DFT results

Ga₂LiRh (No. 225), neutral missing lithium atom, relative to the pure elements, supercell of 64 atoms; PET-MAD-S 1.6 (machine-learned potential); formation enthalpy: 0.65 eV
GaAl7As4Sb4 (R3), neutral Al vacancy (site 1 of 3), 32-atom cell, from the pure elements; r2SCAN; formation enthalpy: 2.34 eV
GeSiCSn (Pm), neutral Ge vacancy (next to 3 Si and 1 Sn), 32-atom cell, from the pure elements; HSE06 (remark: doubtful: it includes the strain energy of another functional's geometry); formation enthalpy: 1.91 eV
Cs₂HfLi₂Se₄ (No. 21), neutral interstitial oxygen atom, relative to the pure elements, supercell of 36 atoms; TM (remark: doubtful: it includes the strain energy of another functional's geometry); formation enthalpy: -1.59 eV